WC predicts that ordered Mg$_{0.5}$Cd$_{0.25}$Zn$_{0.25}$O (I$\bar{4}$2m) (biaxially strained by +2.4% in the (001) plane) has a calculated lowest direct bandgap of 1.359 eV.